DFT results

4H-SiC, point defect W$_{\mathrm{i}}$, 4H polytype, charge +1, spin 1/2, about C3v symmetry, nucleus: Si with 4 C at 1.86 to 1.89 Å, 4.93 Å from the atom with the most spin, mean of 3 alike | PBEsol on HSE06 geometries (remark: the isotropic part lacks core polarization) | isotropic ²⁹Si hyperfine coupling a -7.72 MHz | axial ²⁹Si hyperfine coupling b (A∥ = a + 2b) -0.41 MHz
reaction CHCHCHCHC* + O* → CCHCHCHC* + OH* on the Ir(111) surface | RPBE//rev-vdW-DF2 (remark: a much lower path may exist) | activation barrier from the separately adsorbed reactants 1.41 eV
single N-for-O substitution in an amorphous InGaZnO$_4$ model obtained by cooling at 270 K ps⁻¹, first shell of the O site before the defect is introduced: Ga at 1.89 Å, Zn at 2.04, 2.04 and 2.10 Å | DD-PBE0 (remark: a learned potential made the glass; not checked against measurements, and a related check on crystals missed; a single hole may be bound too weakly; one site in one model; may include the glass's own relaxation) | transition level below conduction band (+1/0) 0.89 eV | transition level below conduction band (0/-1) 1.32 eV | transition level above valence band (+1/0) 2.50 eV | transition level above valence band (0/-1) 2.07 eV
a-SiO$_2$ with chemisorbed Mo(NtBu)2(NMe2) (OH: 4.1 nm⁻², bound through O, formed from Mo(NtBu)2(NMe2)2 + O-H* with HNMe2 released), H2 adsorbed, in-plane cell area 1.45 nm² | rev-vdW-DF2//r2SCAN+rVV10 (remark: not checked against measurements; one patch of a glass that a learned potential made; the slab has a lower form) | molecular adsorption energy (negative if bound) -0.07 eV
monoclinic (P21/c) HfO2 with Nd on 6.25% of the cation sites and compensating vacancies on 1.56% of the O sites, clamped to the polar phase's (111) plane at +2% biaxial strain, in its own lowest orientation, one quasi-random Hf30Nd2O63 cell | HSE06 on r2SCAN+rVV10 geometries (remark: not checked against measurements; 4f levels left out) | calculated band gap (counting any defect levels) 5.11 eV
Ti(NH$_3$)Br* → TiBr* + NH$_3$* on N/Ti-terminated TiN(100) | harmonic transition-state theory on r2SCAN+rVV10//rev-vdW-DF2 (remark: the same calculation in rev-vdW-DF2 missed its lab check on barriers; a lower minimum than the products' lies just after the saddle) | log10 of the backward rate constant in s⁻¹ (300 °C, per site at unit coverages) 11.2
wurtzite AlN with Yb on 4.17% of the cation sites, stress-free, one quasi-random Al46Yb2N48 cell | r2SCAN+rVV10 | longitudinal sound speed along c at open circuit 10.24 km/s
third transition state in the aqueous cleavage of the Ge-Ge bond of GeH2(GeH3)-GeH3 (a cluster model of germanium) by NH3, 3 further explicit waters, etchant at 1 mol/L, direct path with no adduct; at this point: H transfer | ωB97M-V/SMD//B3LYP-D4 | intrinsic atomic orbital charge on the central Ge 0.61 e | intrinsic atomic orbital charge on the leaving Ge -0.10 e
1T-PtSe$_2$ (monolayer, free-standing), defect: O adatom | HSE06 | most stable charge with Fermi level in mid gap 0.00 e | only stable charge 0.00 e
amorphous multicomponent oxide with In, Ga and Zn cations in a mole ratio of 1:1:4, O atom (bonded to 1 Ga and 3 Zn; 3.88 Å from the defect) at interstitial H (charge +1; as a hydroxyl; nearest metals Zn at 2.3 Å, Ga at 2.5 Å, Zn at 2.5 Å, In at 2.6 Å and Zn at 2.9 Å) | r²SCAN (remark: not checked against measurements; a learned potential made the glass; includes a lasting rearrangement of the glass; without the cell's charged background, about 0.2 eV higher per unit of positive charge; with the core hole its sign may differ) | initial-state O 1s binding-energy shift (relative to its element's mean in the defect-free film) -0.18 eV | initial-state O 1s binding-energy shift (relative to the same atom without the defect) 0.25 eV
alpha-Al$_2$O$_3$, point defect Cu$_{\mathrm{i}}$, charge 0, spin 1/2, about C1 symmetry, nucleus: O with 3 Al at 1.80 to 1.89 Å and 1 Cu at 2.03 Å, 2.45 Å from the atom with the most spin | DD-PBE0 on HSE06 geometries (remark: this charge is never the stable one) | isotropic ¹⁷O hyperfine coupling a -198 MHz | axial ¹⁷O hyperfine coupling b (A∥ = a + 2b) -19.1 MHz | net spin on the atom (in its Voronoi cell) 0.129 electrons
amorphous indium gallium oxide with an atomic In:Ga ratio of 1:2, O atom (bonded to 1 In and 2 Ga at 1.89 to 2.07 Å), pristine structure from quench run 2 | LAK on r2SCAN geometries (remark: such values missed their lab check; a learned potential made the glass) | quadrupole coupling C_Q of ¹⁷O 5.27 MHz
gaseous ZrO(OH), name: hydroxooxozirconium | ωB97M-V//ωB97X-D3(BJ) | Zr 5s share of the orbital emptied by vertical ionization 63 % | Zr 4d share of the orbital emptied by vertical ionization 26 % | share of the orbital emptied by vertical ionization that lies outside the free atoms' occupied shells 8 % | root-mean-square radius of the orbital emptied by vertical ionization 1.9 Å
Ru thermal ALD on Ru(0001) with Ru(CO)$_5$ as the precursor and (CH$_3$)$_3$CNH$_2$ as the co-reactant, doses: 10 Pa for 2 s then 100 Pa for 10 s, with 5 s purges | a mean-field microkinetic model on optB88-vdW//rev-vdW-DF2 (worse than guessing on published processes) (remark: this model missed its lab check; the model has no sink for the precursor's carbon, so any that stays limits growth; unlimited, CVD-like growth from an endless supply of gas, with solid C favoured) | net Ru growth per cycle (100 °C) 5.6 atoms/nm² | net Ru growth per cycle (200 °C) 850 atoms/nm² | net Ru growth per cycle (300 °C) 110000 atoms/nm² | net Ru growth per cycle (400 °C) 130000 atoms/nm²
bare β-Ga2O3(010), C atom (in C5HF6O2; bonded to 3 F and C; C-F 1.31 to 1.42 Å, C-C 1.57 Å) of reacted hexafluoroacetylacetone (enol) (split into C5HF6O2 (on Ga and O) and H (on O)), coverage 0.73 per nm² | PBEsol ΔSCF on r2SCAN+rVV10 geometries (remark: not checked against measurements; the surface is metastable, as it has a lower form; other products may be lower; less sure, as electrons probably drifted into a level that the hole pulls down) | core-level C 1s binding-energy shift (relative to C bonded to 3 F and C in gaseous Hhfac, 1.34, 1.34, 1.34 and 1.52 Å from its heavy neighbours) -1.03 eV
the gas-phase dissociative ionization e⁻ + ZnEt(OH) → Zn(OH) + C2H5⁺ + 2 e⁻ | PBE0-D3(BJ)//ωB97X-D3(BJ) (remark: not checked against measurements) | thermochemical threshold energy at 0 K 11.01 eV
aqueous conversion of [Co(NO3)2(H2O)3] (distorted pentagonal bipyramidal, quartet, ligand bound by 4 O) to [Co(NO3)2(H2O)3] (octahedral, quartet, ligand bound by 3 O), ligand, in any protonation state: nitrate | PBE0-D3(BJ)/SMD//B3LYP-D4 with no outer waters (remark: not checked against measurements) | standard Gibbs energy change at 25 °C -0.8 kJ/mol
Mo(110) slab with a p(2×1) array of O adatoms in threefold-coordinated hollows (½ monolayer), N atom (bonded to 3 Si) of intact adsorbed trisilylamine, surface concentration Γ = 0.89 nm⁻² | PBEsol ΔSCF on r2SCAN+rVV10 geometries (remark: not checked against measurements; at best metastable, as a reacted form is lower) | core-level N 1s binding-energy shift (relative to N bonded to 3 Si in gaseous SiH3(NSi2H6), after adding the adsorbate-free surface's work function) -0.69 eV
amorphous gallium zinc oxide with an atomic Ga:Zn ratio of 1:1, O atom (bonded to 2 Ga and 1 Zn; 2.53 Å from the defect) at an O vacancy holding one H (charge -1; as H on metal; the missing O was bonded to 2 Ga and 2 Zn; nearest metals Ga at 1.5 Å, Ga at 1.6 Å, Zn at 1.9 Å, Zn at 2.4 Å and Zn at 2.9 Å) | HSE06 on r2SCAN geometries (remark: such values missed their lab check; a learned potential made the glass; metals trap two of the electrons, and in HSE06 such forms are almost never as stable as charge +1) | quadrupole coupling C_Q of ¹⁷O 5.76 MHz
gas-phase dissociative electron attachment e⁻ + ReO3(OMe) → ReO3⁻ + OCH3 | CCSD(T)//ωB97X-D3(BJ) (remark: not checked against measurements; some of this molecule's thresholds have a large triples correction) | thermochemical threshold energy at 0 K 0.70 eV
isolated neutral B–Sr atom pair, lowest unrestricted SCF solution located | scalar-relativistic Hartree-Fock (remark: unlike r2SCAN's) | net number of unpaired spins (0.125 Å apart) 5 | net number of unpaired spins (0.15 Å apart) 5 | net number of unpaired spins (0.2 Å apart) 5 | net number of unpaired spins (0.25 Å apart) 5 | net number of unpaired spins (1.6 Å apart) 3
reaction acac* → CH3C(O)CHC(CH2)O* + H* on Si-terminated PtSi(011) (axes b < a < c), acac: acetylacetonate | RPBE//rev-vdW-DF2 | activation barrier from the adsorbed reactant 0.70 eV
single N-for-O substitution in an amorphous oxide with cation composition In:Ga:Zn = 5:1:3, charge +1, as N bonded to an O, with O bonded to In at 2.11 Å, In at 2.57 Å, and N bonded to Zn at 1.97 Å, Ga at 1.97 Å, Zn at 1.97 Å | r²SCAN (remark: a learned potential made the glass) | O-N bond length 1.538 Å | highest harmonic wavenumber of the defect's atoms, with the host held 737 cm-1 | Bader charge of that O -0.86 e | Bader charge of that N -0.92 e
reaction CF₃OCHF₂(g) → CF₃OCF₂(g) + H(g), parent molecule: difluoromethyl trifluoromethyl ether | ωB97M-V//ωB97X-D3(BJ) (remark: not checked against measurements) | bond dissociation energy at 0 K 4.46 eV
first transition state in the aqueous cleavage of the Ge-O bond of Ge(OH)3-OGe(OH)3 (a cluster model of GeO2) by acetic acid, 3 further explicit waters, etchant at 1 mol/L, associative path; at this point: Ge-O forms | ωB97M-V/SMD//B3LYP-D4 | Ge-O Wiberg bond order (bond to the leaving group) 0.74 | intrinsic atomic orbital charge on the central Ge 1.76 e | intrinsic atomic orbital charge on the leaving O -0.94 e | Ge-O Wiberg bond order (forming bond) 0.08
amorphous indium zinc oxide with an atomic In:Zn ratio of 5:1, O atom (bonded to 4 In; 2.99 Å from the defect) at interstitial H (charge +1; as a hydroxyl; nearest metals In at 2.5 Å, In at 2.6 Å, In at 2.7 Å, In at 2.9 Å and In at 3.0 Å) | r²SCAN (remark: such values missed their lab check; a learned potential made the glass) | quadrupole coupling C_Q of ¹⁷O 2.28 MHz | field-gradient asymmetry η 0.69
gas-phase dissociation AlEt3 → AlEt2 + C2H5 | CCSD(T)//ωB97X-D3(BJ) (remark: not checked against measurements) | bond dissociation energy at 0 K 3.29 eV
PF$_2$(ads) → PF(ads) + F(ads) on Si-terminated CoSi$_2$(111) | RPBE//rev-vdW-DF2 (remark: not checked against measurements) | reaction energy (each species adsorbed separately) -0.66 eV
gas-phase reaction Co(acac)(cod) → Co(acac) + cod, acac: acetylacetonato, cod: 1,5-cyclooctadiene | ωB97M-V//PBE0-D3(BJ) (remark: not checked against measurements; the functionals disagree widely; a ground state's spin is unsure) | bond dissociation enthalpy at 298 K 194.6 kJ/mol | Gibbs energy of reaction at 298 K and 1 bar 138 kJ/mol | Gibbs energy of reaction at 500 K and 1 bar 99 kJ/mol | Gibbs energy of reaction at 700 K and 1 bar 60 kJ/mol
In$_{0.5}$Ga$_{0.5}$P/GaAs(001) with the In$_{0.5}$Ga$_{0.5}$P coherently strained to the substrate, In atom (bonded to 4 P at 2.52 Å; 7.7 Å into the In0.5Ga0.5P from the interface) in a stack | r2SCAN ΔSCF on HSE06 geometries (remark: atoms' shifts narrowly missed their lab check; one small model of the interface; the alloy is an ordered stand-in) | core-level In 3d binding-energy shift (relative to the mean line inside the In0.5Ga0.5P) -0.01 eV
graphite(0001), one impact of a neutral 56 eV Ar atom, incident along the normal, on a line that passes 0.70 Å from C at the top and 0.72 Å from C at the top, slab at 0 K, depths below the host's highest atom, negative above it | r2SCAN molecular dynamics (remark: one trajectory, not a mean) | depth of the projectile (at 27.4 fs) -0.08 Å | depth of the projectile (at 38.1 fs) 0.57 Å | depth of the projectile (at 149.8 fs) 1.44 Å | depth of the projectile (at 326.8 fs) 1.43 Å | depth of the projectile (at 480.6 fs) -0.99 Å | depth of the projectile (at 693.3 fs) -2.45 Å
isolated neutral Ba–Bi atom pair, lowest unrestricted SCF solution located | scalar-relativistic r2SCAN | net number of unpaired spins (1.6 Å apart) 1 | net number of unpaired spins (1.8 Å apart) 1 | net number of unpaired spins (2 Å apart) 1 | net number of unpaired spins (2.2 Å apart) 1 | net number of unpaired spins (2.4 Å apart) 1 | net number of unpaired spins (2.6 Å apart) 1